Computed values

At the r2SCAN+rVV10 level, C₆H₄Cl₂O₂S in P2₁/c shows an electrons per atom (filled shells, S 3p) of 3.8, a band centre from the valence band top (filled shells, S 3p) of -4.04 eV, an electrons per atom (filled shells, Cl 3p) of 5.0 and a band centre from the valence band top (filled shells, Cl 3p) of -4.11 eV. According to r²SCAN, SrCaAg in C2/m has a bulk modulus of 22 GPa. According to r²SCAN, MgRh2Zn2Ga2 in R-3m has a quadrupole coupling size (Ga) of 39.7 MHz and a highest NQR line (Ga) of 19.9 MHz. At the r²SCAN level, Cu₃GeSe₃S in Cm shows a permittivity at 633 nm (ε1) of 5.2 and a permittivity at 633 nm (ε2) of 5.4. According to r²SCAN, Eu2O2(CO3) in Cmcm has a magnetisation of 1.36 T. At the r2SCAN+rVV10 level, Ba2Pd4AuBi3 in P-4m2 shows a field gradient Vzz (Ba) of -1.69 ×10²¹ V/m², a field gradient's asymmetry (Ba) of 0.24, a quadrupole coupling size (Ba) of 9.64 MHz and a highest NQR line (Ba) of 4.87 MHz. At the r²SCAN level, Ca2HgTe4O10Cl2 in P-1 shows a quadrupole coupling size (Cl) of 13.1 MHz and a highest NQR line (Cl) of 6.69 MHz. At the r²SCAN level, RuCuZn in P4/nmm shows an absorption of a small sphere in water (400 to 700 nm) of 9.7 μm²/μm³ and an absorption of a small sphere in water (700 to 1350 nm) of 3.0 μm²/μm³. According to r²SCAN, La4As2O4S5 in P1 has a bulk over shear modulus of 2.62, a longitudinal sound speed of 4.18 km/s, a transverse sound speed of 2.10 km/s, a mean sound speed of 2.36 km/s, a Debye temperature of 254 K and a minimum lattice thermal conductivity of 0.61 W/(m K). At the r2SCAN shifted to the HSE06 gap level, Y₃NbO₇ in C222₁ shows an onset of direct absorption at 1 per μm of 4.78 eV, a computed onset above band gap of 0.37 eV, an onset of direct absorption at 10 per μm of 5.25 eV, a direct absorption at 589 nm of 0.00 per μm and an efficiency of an ideal solar cell 0.5 μm thick by direct absorption of 0.0 %. At the r²SCAN level, K4NaPu3O12 in Im-3m shows a net spin moment (with spin-orbit coupling) of 2.75 μB per formula unit. According to r²SCAN, KRhPaS₃ in Cmcm has a daylight through a 10 nm film of 57 %, a width of hyperbolic range of 0.25 eV and a mean interband ε2 from 800 to 2500 nm of 5.7. According to r2SCAN+rVV10, aluminum monoselenide in P6₃/mmc has a bulk modulus of 31 GPa. According to r²SCAN, La₃PdGa₃Ge₂ in P-62m has a field gradient Vzz (Ge) of -15.6 ×10²¹ V/m², a field gradient's asymmetry (Ge) of 0.00, a quadrupole coupling size (Ge) of 74.0 MHz and a highest NQR line (Ge) of 12.3 MHz. At the r²SCAN level, La₂Ni₂Pt₅In in P4/mbm shows an electrons per atom (filled shells, Pt 5d) of 9.0, a band centre from the Fermi level (filled shells, Pt 5d) of -3.21 eV, an electrons per atom (filled shells, In 5s) of 1.2, a band centre from the Fermi level (filled shells, In 5s) of -5.91 eV, an electrons per atom (filled shells, In 5p) of 2.2 and a band centre from the Fermi level (filled shells, In 5p) of -3.22 eV. At the r2SCAN+rVV10 level, gamma-ammonium bromide in P4/nmm shows an electron effective mass of 0.35 m_e. At the r²SCAN level, ruthenium-99 Mössbauer spectra of Hf₃RuN in Cmcm shows an isomer shift against Ru metal (Ru) of 0.14 mm/s, a quadrupole coupling (Ru) of 0.60 mm/s, a field gradient Vzz (Ru) of 7.74 ×10²¹ V/m² and a field gradient's asymmetry (Ru) of 0.69. According to r²SCAN, GdY2Rh2PdTl3 in Amm2 has an electrons per atom (filled shells, Gd 5d) of 2.0, a band centre from the Fermi level (filled shells, Gd 5d) of -2.40 eV, an electrons per atom (filled shells, Gd 4f) of 7.1, a band centre from the Fermi level (filled shells, Gd 4f) of -5.28 eV, an electrons per atom (filled shells, Y 4d) of 1.9 and a band centre from the Fermi level (filled shells, Y 4d) of -2.30 eV. At the r²SCAN level, manganese selenide in P6₃mc shows a distance to the next valence band of its spin of 0.00 eV. According to r²SCAN, Sc3Ga5 in Pnma has a nearest neighbours (Ga–Ga) of 2.60 Å and a nearest neighbours (Sc–Ga) of 2.68 Å. At the r²SCAN level, Ca6Al2Bi in Immm shows a computed band gap with spin-orbit coupling of 0.00 eV. At the r²SCAN level, Ba₂AgAu₄Si₃ in P-4m2 (remark: metallic, and in good metals electrons carry most of the heat) shows a bulk over shear modulus of 3.32, a longitudinal sound speed of 3.53 km/s, a transverse sound speed of 1.63 km/s, a mean sound speed of 1.84 km/s, a Debye temperature of 196 K and a minimum lattice thermal conductivity of 0.48 W/(m K). According to r2SCAN+rVV10, Cu₂VS₄ in P-42m (remark: metallic, and in good metals electrons carry most of the heat) has a bulk over shear modulus of 2.30, a longitudinal sound speed of 3.59 km/s, a transverse sound speed of 1.88 km/s, a mean sound speed of 2.11 km/s, a Debye temperature of 229 K and a minimum lattice thermal conductivity of 0.55 W/(m K). At the r²SCAN level, Mg₂AuAlSe₄ in I-42m shows a r2SCAN gap without the coupling of 1.72 eV.